Computed values

At the r²SCAN level, Ir diffusion along the Σ5 (210)[001] symmetric tilt grain boundary in fcc Rh (remark: this method missed its lab check) shows an Ea along [001], with any defect formation energy included of 2.22 eV and an Ea along [1-20], with any defect formation energy included of 2.53 eV.

At the r²SCAN level, a Ga atom (bonded to 4 O; 3.58 Å from the defect) at an O vacancy holding one H (charge +1; as H on metal; the missing O was bonded to 3 Ga; nearest metals Ga at 1.7 Å, Ga at 1.9 Å, Ga at 2.4 Å, Ga at 3.6 Å and Ga at 3.8 Å) in amorphous 1:4:1 indium-gallium-zinc oxide (remark: such values missed their lab check; a learned potential made the glass) shows a gallium-71 quadrupolar coupling C_Q of -22.6 MHz and an electric-field-gradient (EFG) asymmetry η of 0.46.

According to r²SCAN+rVV10, a wurtzite-type Zn0.67Mg0.33O(0001) capacitor with C-terminated TaC(111) electrodes at zero bias (8 cation planes thick, ordered alloy with zigzag chains of the rarer cation, rock-salt TaC strained to fit the film, abrupt single-domain model, at the interface that the polarization points away from) (remark: not checked against measurements) has an areal density of O(film)–C(electrode) contacts of 11.0 per nm², a closest O(film)···C(electrode) contact of 1.51 angstrom, a mean contact distance between the film's oxygen and the electrode's carbon atoms of 1.51 angstrom, an areal density of Mg(film)–C(electrode) contacts of 7.3 per nm², a closest Mg(film)···C(electrode) contact of 2.60 angstrom and a mean contact distance between the film's magnesium and the electrode's carbon atoms of 2.60 angstrom.

According to r²SCAN, N on O's site with added F near the interface of amorphous HfO2 on amorphous In2O3 (5.5 Å into the amorphous In2O3 from interface 1) (remark: one site in one model; one charge is only metastable; the glass itself may hold the carrier; includes a wider rearrangement of the stack; an unsure charge correction; the same calculation in HSE06 missed its lab check) has an Et − Ev (+4/+3), a-In2O3 of 1.84 eV.

At the r²SCAN on r²SCAN+rVV10 geometries level, an O atom (bonded to C; O-C 1.16 Å; one of 3 alike) of intact adsorbed Ni(CO)4 on Cu(111) (clean surface) (coverage 1.14 per nm²) shows an O Bader charge (ground state) of -1.13 e, a Bader charge of O with the core hole (hole charge included) of -0.76 e and an increase in the adsorbate's Bader electron population with the core hole (an overestimate of the charge transfer) of 0.98.

At the DD-PBE0 on HSE06 geometries level, calcium at the aluminum position neighboring nitrogen at the oxygen position in α-aluminium oxide (No. 167) (charge -1, spin 1/2, about C1 symmetry, nucleus: Al with 5 O at 1.87 to 1.99 Å and 1 N at 1.90 Å, 1.9 Å from the atom with the most spin) shows a quadrupole coupling constant CQ(²⁷Al) of -5.05 MHz and a spin density integrated over the atom's Voronoi cell of 0.001 electrons.

At the r²SCAN level, mode I cleavage on (01-12) in IrAl3 intermetallic (No. 194) (Na3As-type structure) (remark: this method missed its lab check; leaves out plastic flow and lattice trapping) shows a minimum Griffith mode-I fracture toughness over crack-front directions of 0.67 MPa m^0.5 and a maximum Griffith mode-I fracture toughness over crack-front directions of 0.82 MPa m^0.5.

According to r²SCAN on r²SCAN+rVV10 geometries, a free-standing (010) film of 6 cation layers cut from polar orthorhombic (Pmn21) HfO2 (indexed on a 3.4 × 5.1 × 3.8 Å cell, with 2 H2O taken up on each face per 26 Å² cell) (remark: not checked against measurements; sensitive to the arrangement of H) has an absolute electrostatic potential energy difference between the vacuum regions on either side of the slab of 0.01 eV.

According to r²SCAN, an O atom (bonded to 4 In; 2.72 Å from the defect) at interstitial H (charge -1; as H on metal; nearest metals In at 2.1 Å, In at 2.2 Å, In at 2.4 Å, In at 2.5 Å and In at 3.2 Å) in glassy In2O3 (remark: not checked against measurements; a learned potential made the glass; usually not the lowest form at this charge; includes a lasting rearrangement of the glass; without the cell's charged background, about 0.2 eV higher per unit of positive charge; with the core hole its sign may differ) has an initial-state chemical shift of the O 1s binding energy from its mean in the defect-free film of 0.49 eV and a ΔEB(O 1s, initial state) with respect to the same site in the defect-free cell of 0.16 eV.

According to transition-state theory on rev-vdW-DF2//r²SCAN+rVV10, the reaction N-SiH2Me* + NH3 → N-SiHMe(NH2)* + H2 (co-reactant's ligand exchange; following N-H* + SiH3Me → N-SiH2Me* + H2; the grafted Si is bonded to one NH of the surface) on NH2/NH-terminated β-Si3N4(0001) (6.0 and 6.0 nm⁻², respectively) (1.50 nm² cell) (remark: r2SCAN+rVV10 missed its lab check on barriers) has a common logarithm of the rate coefficient in s⁻¹ for reaction from the adsorbed state at T = 300 °C of -1.3 and a common logarithm of the rate coefficient in s⁻¹ for reaction from the adsorbed state at T = 400 °C of 0.6.

At the r²SCAN on r²SCAN+rVV10 geometries level, the reaction Y-O + NH3 → Y-NH2 + H-O of one molecule with one Y-O bond in amorphous Y2O3 (at one 2.44 Å bond picked as typical, with the attacked Y bonded to 6 O, and the leaving O to 4 Y at angles of 100°, 106° and 142° to the bond) (remark: the same calculation in r2SCAN+rVV10 missed its lab check on reaction energies; a learned potential made the glass; other bonds change too; the search is unsure in glasses with a metal; the attacked bond doesn't fully break; counted from a lower form of the glass) shows a ΔE_rxn (vs. free molecule + empty glass, negative = favourable) of 0.74 eV.

At the r²SCAN level, an O vacancy near the interface of amorphous La2O3 on amorphous HfO2 (0.5 Å into the amorphous HfO2 from interface 1, total charge 0, reaction: the O vacancy + H2 → 2 H on its cations) (remark: one path at one site in one model; may include a change elsewhere in the stack; not checked against measurements) shows an EFS relative to neutral site + H2(g) of -1.86 eV.